Crystal, Symmetry, System, Functional, Remark, "Base-10 logarithm of the mass-action constant for pair formation at 100 °C (dilute solution, concentrations per host atom)", "Base-10 logarithm of the mass-action constant for pair formation at 400 °C (dilute solution, concentrations per host atom)"
copper, "Fm-3m, #225", "substitutional-interstitial Ru-O pair (Ru on the Cu site), supercell, N_sites = 108", PBEsol on rescaled r2SCAN geometries, "not checked against measurements; only an order of magnitude, with no vibrational entropy", 1.7, 1.6